With PBEsol on HSE06 bands with spin–orbit coupling, we obtain for GaAl2BN4 [I-4] (at 3 GPa) (remark: doubtful) a hole mobility along the c axis at 300 K of 80.66 cm²/Vs.